DFT results

Formula	Symmetry	System	Functional	Nearest-neighbor Si-O distance (charge state 0) [Å]	Δr(Si) from the lattice site, q = 0 [Å]
rhombohedral BaTiO3	R3m	Si on O's site	r2SCAN	1.75	0.44